First-principles data

Q: What does DFT-r2SCAN give for Fe1 Ga3 Ni2 [P4/mmm, No. 123]?
A: The perceptual lightness L* is 76, the redness (a*) is 1, the b* (CIELAB color) is 3 and the CIELAB chroma C* is 3.